DFT results

monoclinic Cd2MgZn5Te8 in #8 | r2SCAN | formation energy: -0.62 eV/atom
Hf4ZrS4Se6 in Cm | rVV10 | lowest optical phonon at the zone centre (negative if imaginary): 40.10 cm⁻¹